We ran r²SCAN on HSE06 geometries on Al on Zr's site next to Y on Zr's site in monoclinic ZrO2 (space group P21/c) (charge -1, spin 1/2, about C1 symmetry, nucleus: Zr with 7 O at 2.08 to 2.22 Å, 3.2 Å from the atom with the most spin) (remark: this charge is never the stable one) and found that its ⁹¹Zr quadrupole coupling constant C_Q is -22.3 MHz and its Voronoi spin population of the atom is -0.005 electrons.

We ran r²SCAN on HSE06 geometries on the F_O–Mg_Hf pair in HfZrO4 (space group #7) (polar orthorhombic phase, Hf and Zr in alternate (001) planes, charge 0, spin 1/2, on the O site with 1 Hf and 2 Zr at a mean 2.11 Å, about C1 symmetry, nucleus: Zr with 7 O at 2.01 to 2.27 Å, 2.27 Å from the atom with the most spin) (remark: this charge is never the stable one) and found that its ⁹¹Zr quadrupole coupling constant C_Q is -32.5 MHz and its Voronoi spin population of the atom is -0.011 electrons.